Simulation summary

Q: What does r2SCAN give for interstitial H in a-InGaZnO4 at a reduced density of 5.53 g/cm³ (hydroxyl on Ga and In (O–metal distances 1.88 and 2.18 Å in that order), charge +1, closest O to H outside the hydroxyl at 1.78 Å) (remark: a learned potential made the glass; this method's wavenumbers just missed their lab check)?
A: The calculated harmonic O-H stretch frequency is 3296 cm-1, the O–H bond distance is 0.988 Å and the Bader charge of H is 0.63 e.

Q: What does r2SCAN give for hydrogen interstitial defect in a-Ga-Zn-O, Ga/Zn = 1/2 (+1 charge state, OH with O bonded to Zn×3 (1.97/2.01/2.05 Å), d(H···O) = 1.97 Å to the next O) (remark: a learned potential made the glass; this method's wavenumbers just missed their lab check)?
A: The calculated harmonic O-H stretch frequency is 3446 cm-1, the O–H bond distance is 0.980 Å and the Bader charge of H is 0.60 e.

Task: estimate the r2SCAN result for H interstitial in 2:1:2 (In:Ga:Zn) amorphous In-Ga-Zn oxide (q = +1, hydroxyl, d(O–Ga) = 1.91 Å, d(O–Zn) = 2.08 Å, d(O–In) = 2.57 Å, d(H···O) = 1.7 Å to the next O) (remark: a learned potential made the glass; this method's wavenumbers just missed their lab check).
Answer: calculated harmonic O-H stretch frequency 3109 cm-1, O–H bond distance 0.997 Å and Bader charge of H 0.62 e

Q: What does r2SCAN give for H interstitial in 3:1:2 (In:Ga:Zn) amorphous In-Ga-Zn oxide (hydroxyl on Ga and Zn (O–metal distances 1.87 and 1.92 Å in that order), charge +1, closest O to H outside the hydroxyl at 1.57 Å) (remark: a learned potential made the glass; this method's wavenumbers just missed their lab check)?
A: The calculated harmonic O-H stretch frequency is 3148 cm-1, the O–H bond distance is 0.989 Å and the Bader charge of H is 0.62 e.